Calculated properties

## W2Al (11-20) surface [P-3m1, trigonal], 11.1 Å film
r²SCAN+SOC results
work function: 4.87 eV

## Ca2AlCrF10 [P-1, triclinic]
HSE results
mean distance from Al to its 6 nearest neighbours: 1.817 Å

## ZrTiB4 [P6/mmm], (11-20) surface, 7.7 Å film
r²SCAN results
surface energy: 3.77 J/m²

## Sr2MnTe2F2 [P-4m2, tetragonal]
PBEsol+DMFT results
largest lasting moment of a d shell in the paramagnet: 4.813 μB
largest instantaneous moment of a d shell: 4.833 μB

## Y3AgCu2 [P4/mmm]
MACE-MPA-0 (machine-learned potential) results
volume: 22.4 Å³ per atom

## AcTlI, neutral Tl-on-I antisite in a sheet, 24-atom cell
HSE results
remark: doubtful
largest spin moment on one atom: 0.663 μB

## Mn2SSe2 [R-3m, rhombohedral]
LDA results
bulk modulus: 56 GPa

## ZrSn3S6Se2 [P3m1, trigonal], P_S defect (site 4 of 6), 1 in 18
HSE06+D3(BJ) results
substitution energy: 2.46 eV

## In4Ga3As6Sb [R3m, rhombohedral], neutral Vac_Ga defect (next to 3 As and 1 Sb), 42-atom cell, from the pure elements
GGA-PBEsol results
formation energy: 2.73 eV

## BaBe2ZnB2O6F2 [P-3, trigonal]
GGA-PBEsol results
elastic constant C13: 48.59 GPa
elastic constant C33: 98.66 GPa
elastic constant C44: 41.18 GPa
Poisson's ratio (Hill average): 0.251

## CuBiSeTe, neutral Se-on-Te antisite in a sheet, 32-atom cell
vdW-DF3-opt2 results
ionization energy: 5.13 eV

## 3R-MoS2 [R3m, rhombohedral]
GLLB-SC results
electron effective mass: 0.66 electron masses
observed: MoS2 (P63/mmc): electron mass 0.85 m_e (approximate, electron-doped surface layer, density of order 1e13 cm-2, ARPES)

## TiMoMn4 [F-43m, cubic], Sc_Ti defect, 1 in 4
SCAN results
remark: doubtful: it includes the strain energy of another functional's geometry
substitution energy: 0.76 eV

## K4CdBi2 [R-3m, rhombohedral], neutral Vac_Cd defect, 28-atom cell, from the pure elements
r²SCAN results
formation energy: 1.18 eV

## AgCuHgSnS4 [I-4, tetragonal], In_Sn defect, 1 in 4
PET-MAD-S 1.6 (machine-learned potential) results
substitution energy: -0.46 eV

## InSe2, sheet
r²SCAN results
ionization energy: 5.89 eV